polar Pca2_1 Hf₀.₅Zr₀.₅O₂(001) slab between the (110) faces of two tungsten electrodes shorted together, 8-cation-plane film, ordered cation arrangement, bcc W electrodes strained in-plane to match the film, sharp interfaces, single domain, P referenced to the cubic fluorite phase and pointing up, O interstitial between cation planes 2 and 3 counted from the bottom, 1 per 79 Å², charge-neutral supercell; PBEsol on r2SCAN+rVV10 geometries (remark: not checked against measurements; the added atom left the layer that it was put in); uncorrected formation energy of the extra O referenced to O₂ at 0 K: -0.95 eV